{"formula": "monoclinic Co3SiGe3", "sg": "Cm", "xc": "RPA@r2SCAN", "remark": "doubtful: the cell and its end members may not have kept one structure", "mixing energy relative to Co3Ge4 and Co3Si4 in the C2/m structure [meV per atom]": 7.175}
{"formula": "Co3Si3Ge", "sg": "Cm", "xc": "PBEsol", "remark": "doubtful: the cell and its end members may not have kept one structure", "mixing energy relative to Co3Ge4 and Co3Si4 in the C2/m structure [meV per atom]": -0.790}
{"formula": "Co3Si2Ge2", "sg": "Cm", "xc": "RPA@r2SCAN", "remark": "doubtful: the cell and its end members may not have kept one structure", "mixing energy relative to Co3Ge4 and Co3Si4 in the C2/m structure [meV per atom]": 13.11}